DFT results

1. BaAgF5 [P-1], O-for-F substitution (site 2 of 5), 1 of 20 replaced: HISS calculated largest gap near EF 4.053 eV, calculated HOMO-LUMO gap 4.053 eV, net spin magnetisation per cell 1 Bohr magnetons, maximum local spin moment 0.917 Bohr magnetons
2. BeP2 [C2/c], Te-for-P substitution (site 1 of 5), 1 of 16 replaced: GGA-PBEsol ΔE_sub 1.57 eV
3. Pb4SnSe4Te(010) slab [Cm], slab thickness = 8.7 Å: LDA (remark: doubtful: it includes the strain energy of another functional's geometry) surface energy per unit area 0.50 J m⁻²
4. SrCrF5 [C2/c], neutral F interstitial, 28-atom cell, from the pure elements: r2SCAN+rVV10 formation energy E_f -0.94 eV